Computed values

With r2SCAN ΔSCF on r2SCAN+rVV10 geometries, we obtain for a surface C atom (bonded to 3 H, and to O of the adsorbate; 0.5 Å above the adsorbate-free surface's top heavy atom) beside reacted O2 (turned into CH3O2 (with CH3 from the slab, on Si)) on amorphous SiO2 with 4.1 Si-CH3 per nm² (coverage 0.69 per nm²) (remark: its lab check passed, but had no case like this; one small patch, and a learned potential made the glass; other products may be lower) a core-level C 1s binding energy (from the vacuum level of the adsorbate-free surface, calibrated to one measured line) of 291.83 eV.